DFT results

Compound, Symmetry, System, Theory, Remark, Result, experimental value
CCrOTi, No. 8, -, GGA-PBEsol, -, density 5.689 g/cm³; mean distance to the nearest neighbour 2.002 Å; lattice constant a 5.152 Å; lattice constant b 2.862 Å; lattice constant c 5.592 Å; β of the conventional cell 115.1 °, -
AuBiSSe, R3m, -, PBE+D3(BJ), doubtful, density 7.959 g/cm³; lattice constant a 4.214 Å; lattice constant c 21.04 Å, -
As₄B₃In, No. 215, -, r²SCAN, -, density 5.411 g/cm³; mean distance to the nearest neighbour 2.206 Å; lattice constant a 5.157 Å; mean distance from the B site to its 4 nearest neighbours 2.172 Å, -
Na2YS2F, Cmmm, -, GGA-PBEsol, -, density 2.814 g/cm³; mean distance to the nearest neighbour 2.484 Å; lattice constant a 7.167 Å; lattice constant b 8.223 Å; lattice constant c 4.366 Å; mean distance from the S site to its 6 nearest neighbours 2.819 Å, -
NbSi₄Ti, No. 38, -, r²SCAN, -, density 4.823 g/cm³; mean distance to the nearest neighbour 2.505 Å; lattice constant a 3.583 Å; lattice constant b 3.535 Å; lattice constant c 13.76 Å; mean distance from the Nb site to its 10 nearest neighbours 2.711 Å, -
NbN (niobium nitride), No. 186, -, GGA-PBE, -, density 6.750 g/cm³; mean distance to the nearest neighbour 1.979 Å; lattice constant a 3.184 Å; lattice constant c 5.991 Å; shortest distance from Nb to another atom 1.979 Å, "NbN (fcc, Fm-3m): density = 8.47 g/cm³"
AgTaO₃ (silver tantalate), No. 221, -2% (001) biaxial strain, GGA-PBEsol, -, density 9.322 g/cm³; mean distance to the nearest neighbour 2.110 Å; shortest distance from Ag to its first shell of neighbours 2.741 Å; longest distance from Ag to its first shell of neighbours 2.783 Å; strain normal to the (001) plane 0.993 %, unstrained AgTaO3 (perovskite type): density = 9.244 g/cm³ (X-ray cell volume)
Al₂TaTi, No. 139, -, GGA-PBE, -, density 7.152 g/cm³; mean distance to the nearest neighbour 2.828 Å; lattice constant a 4.000 Å; lattice constant c 8.208 Å; mean distance from the Ti site to its 12 nearest neighbours 2.853 Å, -
Ba₂O₆TaZr, No. 123, -, GGA-PBE, -, density 7.335 g/cm³; mean distance to the nearest neighbour 2.240 Å; lattice constant a 4.173 Å; lattice constant c 8.357 Å; mean distance from the Zr site to its 6 nearest neighbours 2.108 Å, -
L12 AgPt₃, No. 221, +1.5% (110) biaxial strain, GGA-PBEsol, -, density 18.52 g/cm³; mean distance to the nearest neighbour 2.748 Å; shortest distance from Ag to its first shell of neighbours 2.748 Å; longest distance from Ag to its first shell of neighbours 2.827 Å; strain normal to the (110) plane -1.357 %, -
YSc3B4O12, R32, -, GGA-PBEsol, -, density 3.552 g/cm³; mean distance to the nearest neighbour 1.533 Å; lattice constant a 9.745 Å; lattice constant c 7.829 Å; mean distance from the Y site to its 6 nearest neighbours 2.356 Å, -
Al₂AsIn₂N₃, No. 156, -, rev-vdW-DF2, -, density 5.197 g/cm³; mean distance to the nearest neighbour 2.095 Å; lattice constant a 3.525 Å; lattice constant c 11.89 Å; mean distance from the In site to its 4 nearest neighbours 2.176 Å, -